cleavage of a bond to H in SiHN(C(CH3)(NCH3))(CH3)* forming SiN(C(CH3)(NCH3))(CH3)* and H* on rhodium (111) / optB88-vdW//rev-vdW-DF2 (remark: the same calculation in rev-vdW-DF2 missed its lab check; no saddle, as the path falls straight to the products) / energy of the proposed path's top above the adsorbed reactant 0.12 eV